Compound  Symmetry  Method  Remark  Density of states at the Fermi level [states/eV per atom]
orthorhombic Ti2SiGe  Pmmm, No. 47  PBE  doubtful  0.574